First-principles data

Task: estimate the rev-vdW-DF2 result for SiH(NMe2)3 adsorbed on bare cubic TaN(100), distorted (molecularly adsorbed at 0.65 per nm²) (remark: the thin slab distorts; the surface is metastable, as it has a lower form).
Answer: shortest N-Ta bond length between adsorbate and surface 2.30 angstrom